formula  system  theory  remark  C_Q(⁶⁷Zn) [MHz]  EFG asymmetry parameter η
amorphous InGaZnO4  Zn atom (bonded to 6 O; 3.93 Å from the defect) at interstitial H (charge -1; as a hydroxyl; nearest metals Ga at 2.4 Å, Ga at 2.5 Å, Ga at 2.7 Å, In at 2.8 Å and Ga at 2.9 Å)  DFT (r2SCAN)  such values missed their lab check; a learned potential made the glass; it may ionize in a larger cell; metals trap two of the electrons, and in HSE06 such forms are almost never as stable as charge +1  20.2  0.47